Calculated properties

A loss peak (mostly the antisymmetric Si-O stretch of O bonded to two Si) in the infrared difference spectrum (after less before, reacting groups only, field normal to the surface, 20 cm-1 line width) of the step O-SiMe3* + SiH(NMe2)3 → O-SiH(NMe2)2* + SiMe3(NMe2) (earlier: SiMe3(NMe2) binds at O-H and loses NMe2 as HNMe2) on (101) surface of α-cristobalite SiO2 with 4.9 Q³ silanols/nm² (1.6 nm² cell) was studied in r2SCAN+rVV10 (remark: not checked against measurements; the product may have lower forms), where its infrared intensity lost (per cell, as that of one line of the same height) equals 300 km/mol.